Calculated properties

* Ta4Mo3 (I4/mmm): WC average DOS within approximately ±0.2 eV of the Fermi level 0.839 states/eV per atom
* Ir3CrLa2P4 (P-4m2, #115): optB88-vdW net spin moment 0.26 μB/atom
* ordered In0.5Al0.5Cl3 (C2, #5): vdW-DF2 calculated E_gap 3.02 eV
* AlCu2Co2Ni (Imm2, #44): PBEsol+DMFT largest long-lived d-shell local moment in the paramagnetic state 0.985 μB, largest instantaneous d-shell magnetic moment 1.614 μB, quasiparticle mass enhancement 2.548
* Hf6SnSi (Pm-3): PBEsol (remark: without LO-TO splitting) highest optical phonon frequency at Γ 213 cm^-1
* Ca2LiGa3Al4 (P-4m2), on the lattice of Ca2CuGa3Al4: HSE06 bulk modulus K 64 GPa
* Ag3BrI2 (Imm2): B3PW91 calculated minimum direct band gap 2.687 eV
* Zn3Be3Se5Te (P3m1, #156): HSE06 calculated E_gap 1.84 eV
* AlPt2CaSi (P4/nmm, #129): PET-MAD-S 1.6 (machine-learned potential) modulus of rigidity (Hill average) 27.14 GPa, Hill Young's modulus EH 75.18 GPa, elastic stiffness coefficient c11 150.6 GPa, elastic stiffness coefficient c12 62.22 GPa, elastic stiffness coefficient c13 105.3 GPa, elastic stiffness coefficient c33 158.7 GPa
* ZnBa2O3 (Immm, #71), +2% uniaxial strain along [100], other dimensions held: evGW0@r2SCAN calculated E_gap 2.12 eV
* Ga2CuIr2CrTi2 (P-4m2, #115): SevenNet-l3i5 (machine-learned potential) bulk modulus K 189 GPa
* Ga2Co4FeMn (R3m, #160), +3.6% biaxial strain in the (11-20) plane: PBEsol perpendicular strain ε⊥ along the (11-20) normal -2.474 %
* PtCo2Nb (P4/mmm, #123): PBEsol net spin moment 0.18 μB/atom
* Al5NiAgRh (P3m1, #156), at 4 GPa: HSE06 calculated E_gap 0.00 eV
* CdAgAsS4 (I-4, #82): r2SCAN Debye temperature derived from elastic moduli 183.2 K
* GaCr (Pm-3m, #221), -1.6% uniaxial strain along [111]: AM05 average DOS within approximately ±0.4 eV of the Fermi level 0.978 states/eV per atom, maximum site-projected spin moment 2.800 μB
* Sr3GeO (Pnma), at 6 GPa: r2SCAN maximum distance from Ge to its first-shell neighbors 3.477 angstrom, ΔV/V0 -9.355 %
* PbZn3Se2Te2 (Pmm2): PBEsol conduction-band effective mass 0.25 m0
* GaLiK2F6 (Fm-3m, #225), at 2.5 GPa: r2SCAN calculated minimum direct band gap 7.725 eV
* Ag3Ir2 (R-3m, #166): PBEsol heat of formation 0.29 eV/atom
* tetragonal tungsten trioxide (P4/ncc, #130), -1.5% uniaxial strain along [001]: WC (remark: doubtful: the cell's symmetry or starting geometry may have kept it from a lower structure) hole effective mass mh* harmonically averaged over directions 1.535 m0
* InRu2Ta (Fm-3m, #225), +2.25% shear strain between [110] and [001]: HSE06 (remark: doubtful) calculated minimum direct band gap 0.319 eV
* Cr3Te4 (R-3, #148): PBEsol+DMFT largest long-lived d-shell local moment in the paramagnetic state 0.229 μB, largest instantaneous d-shell magnetic moment 1.974 μB, quasiparticle mass enhancement 1.218
* SnGe7C2 (I-4m2), +1.5% uniaxial strain along [100]: LDA (VWN) (remark: doubtful) average DOS within approximately ±0.2 eV of the Fermi level 0.168 states/eV per atom